Ni (Im-3m) by MEAM (force field) -> total energy with respect to the face-centered cubic phase 88.49 meV/atom
Ag (Im-3m) by DFT-LDA (remark: doubtful) -> total energy with respect to the face-centered cubic phase 33.44 meV/atom